DFT results

Formula; Space group; System; Theory; Remark; Result; measured
ZrBeSi; P63/mmc; +0.75% biaxial strain in the (10-10) plane; r2SCAN meta-GGA; -; "lattice constant c 7.304 angstrom; ρ_calc 4.832 g/cm³; mean NN distance 2.372 angstrom; shortest Zr nearest-neighbour distance 2.810 angstrom; longest Zr–neighbour distance in the first coordination sphere 2.833 angstrom; relative change in the (10-10) interplanar spacing -0.351 %"; unstrained ZrBeSi (filled NiAs type, P63/mmc): a = 3.71, c = 7.19 Å (X-ray diffraction), density 4.95 g/cm³ (X-ray diffraction)
ScAlGa2O6; R3; -; MACE-MPA-0 (machine-learned potential); -; formation energy -2.67 eV per atom; -
ZnSnP2; P-4m2; -; r2SCAN+SOC; -; V/N 22.6 Å3/atom; -
Hf2CoNi3Si4; C222; -1.5% biaxial strain in the (100) plane; DFT (PBE); -; calculated VBM–CBM gap 0.00 eV; -
epsilon1-Cu3Ge; Pmmn; -; DFT (PBE); -; density of states within about 0.2 eV of the Fermi energy 0.287 states/eV per atom; -
Y2MnNiO6; P-6m2; -; MACE-MPA-0 (machine-learned potential); -; bulk elastic modulus 140 GPa; -
Ag3MnI6O18; P-1; -; PBE+U; -; "a 6.673 angstrom; cell length b 7.005 angstrom; lattice constant c 10.22 angstrom"; -
In3Ga2AlN6; Cm; -; HSE06@PBE; -; calculated Eg^dir 1.538 eV; -
TiNb3Co4; P4/mmm; -2% biaxial strain in the (001) plane; MACE-MPA-0 (machine-learned potential); doubtful: it relaxed to a cell whose proportions differ from the given one's by over 8%; V/N 14.0 Å3/atom; -
Hf4Ni7Ge6; Im-3m; +4.5% biaxial strain in the (001) plane, other dimensions held; SevenNet-0 (machine-learned potential); -; "energy relative to the unstrained structure 54.79 meV per atom; mean in-plane stress σ∥ (positive = tensile) 12.53 GPa"; -
HfSi5N8; Pm; -; HSE06@PBE; -; calculated Eg^dir 4.358 eV; -
BaSr2Ti3O9; P-3m1; +2.25% biaxial strain in the (0001) plane, other dimensions held; r2SCAN meta-GGA; doubtful: the result may have an error that comes from the set-up or the analysis; CBM effective mass 0.65 m_0; -
Al6P2AsSb3; Pmm2; -; PBE+D4; -; formation energy -0.27 eV per atom; -
Ba3Ti2SnO9; Cmmm; -2.4% uniaxial strain along [100]; SevenNet-0 (machine-learned potential); -; "energy relative to the unstrained structure 6.121 meV per atom; longitudinal stress in uniaxial tension (+) or compression (−) -6.036 GPa"; -
Sr2TiMnO6; P4/mmm; -; r2SCAN meta-GGA; "not the ground state; doubtful"; "density of states within about 0.2 eV of the Fermi energy 0.052 states/eV per atom; degree of spin polarisation around EF -26.47 %"; -
LiMg6InO8; P4/mmm; -; DFT (PBE); -; CBM effective mass 0.38 m_0; -